First-principles data

diamond-cubic Ge (space group Fd-3m), Y on Ge's site, at the measured lattice, charge -1, atom: Ge with 3 Ge at 2.44 to 2.46 Å and 1 Y at 2.81 Å, 2.8 Å from the defect by DFT-r2SCAN -> QTAIM atomic charge of Ge in the ground state -0.33 e, change in Ge Bader charge relative to the perfect crystal -0.33 e